Computed values

[PBE] DyPd2B in P6222: ΔE_f = -0.7 eV per atom
[r2SCAN] Co4Pt in P-3m1, No. 164: average volume per atom = 12 Å3/atom